{"compound": "Hg2Mg2S3Se", "space_group": "P3m1, #156", "method": "DFT (PBEsol)", "calculated energy gap [eV]": 0.27}
{"compound": "AuKRbAs", "space_group": "Ama2, #40", "system": "pressure: 3 GPa", "method": "HSE06 hybrid DFT", "calculated energy gap [eV]": 1.61}
{"compound": "Al2Ga3N3P2", "space_group": "R3m, #160", "system": "constrained to the Ga3Al2N3As2 lattice", "method": "HISS", "calculated energy gap [eV]": 0.00}
{"compound": "LaReSi2", "space_group": "Cmcm", "system": "on the lattice of LaMnSi2", "method": "r2SCAN meta-GGA", "calculated energy gap [eV]": 0.00}